N4 Ta1 Zr4 (I4/m), (0 0 1) slab, t_film = 9.2 Å / DFT-HSE06 (remark: doubtful: it includes the strain energy of another functional's geometry) / surface energy 1.7 J/m2